rev-vdW-DF2 run on reaction Rh(C2H4)2(Cp)* + O* → Rh(C2H4)2* + cyclo[CH(O)CHCHCHCH]* on Rh(111) precovered with 10.2 O per nm², simulation cell of 1.57 nm² in the surface plane (remark: this method missed its lab check on clean surfaces' barriers; includes a transfer of charge that depends on the cell, and is probably overstated; only an estimate, as no saddle converged) finished: transition-state energy relative to the separately adsorbed reactants = 1.58 eV
RPBE//rev-vdW-DF2 run on reaction Ru(CH2CHCHCH2)(PhEt)* + O* → Ru(PhEt)* + CH2CHCHCH2O* on Ru(0001) precovered with 7.5 O per nm², 1.59 nm² cell, PhEt: ethylbenzene (remark: an adsorbate's ring lies on the surface, and has nearly left its metal; an adsorbed state may be short-lived; the barrier may be far too high, as the path may not begin at the reactant's lowest pose; only an estimate, as no saddle converged) finished: transition-state energy relative to the separately adsorbed reactants = 1.72 eV